zinc-blende Sn$_{0.5}$Ge$_{0.5}$
functional: PW91
mean density of states in a window of roughly ±0.2 eV centred on E$_F$: 0.045 states/eV per atom

Co$_3$Cu$_2$ (space group C2/m, #12), -0.8% biaxial strain in the (100) plane
functional: GGA-PBE
mean density of states in a window of roughly ±0.2 eV centred on E$_F$: 1.014 states/eV per atom
spin polarization P close to the Fermi level: -68.52 %
maximum site-projected spin moment: 1.592 μ_B

Cr$_2$Tl (space group I4/mmm, #139), +1.5% biaxial strain in the (001) plane
functional: r²SCAN
mean density of states in a window of roughly ±0.2 eV centred on E$_F$: 0.833 states/eV per atom
avg. Fermi velocity v$_F$: 3.357 10⁵ m/s
E$_{strained}$ − E$_{unstrained}$: 4.789 meV atom⁻¹
average in-plane normal stress (+ tensile, − compressive): 3.365 GPa

Mn$_2$Pd$_3$Ag$_3$ (space group I4mm, #107)
functional: GGA-PBE
mean density of states in a window of roughly ±0.2 eV centred on E$_F$: 0.339 states/eV per atom
spin polarization P close to the Fermi level: -7.95 %
maximum site-projected spin moment: 4.013 μ_B

ordered CdSe$_{0.75}$S$_{0.25}$ (space group Pm$\bar{3}$m, #221), -1% biaxial strain in the (001) plane
functional: rSCAN
remark: doubtful
mean density of states in a window of roughly ±0.2 eV centred on E$_F$: 0.043 states/eV per atom

CrTiN$_2$ (space group P6$_3$/mmc, #194)
functional: GGA-PBEsol
remark: doubtful
mean density of states in a window of roughly ±0.2 eV centred on E$_F$: 0.500 states/eV per atom
spin polarization P close to the Fermi level: -25.06 %

TiGeSi (space group F222, #22), +3% uniaxial strain along [001]
functional: GGA-PBEsol
mean density of states in a window of roughly ±0.2 eV centred on E$_F$: 0.408 states/eV per atom

Fe2Co2Pd3Ni (space group P2/m), +0.8% biaxial strain in the (001) plane
functional: GGA-PBE
mean density of states in a window of roughly ±0.2 eV centred on E$_F$: 0.930 states/eV per atom
spin polarization P close to the Fermi level: -69.81 %
maximum site-projected spin moment: 2.968 μ_B
E$_{strained}$ − E$_{unstrained}$: 1.804 meV atom⁻¹
average in-plane normal stress (+ tensile, − compressive): 2.785 GPa